DFT results

β-quartz silica, uniaxially strained by -0.75% along [1-100] | r2SCAN+D3(BJ) (remark: doubtful) | hole effective mass mh* harmonically averaged over directions 2.704 mₑ